DFT results

formula  symmetry  system  functional  remark  E_abs for hole photoemission to the valence band from q = +1 (vertical) [eV]
monoclinic HfO₂  No. 14  La_Hf–Hᵢ pair, net spin 1 μB at charge +1 and 0 μB at charge 0, in a metastable form at charge 0  HISS  the host also self-traps holes; such values missed their lab check  2.71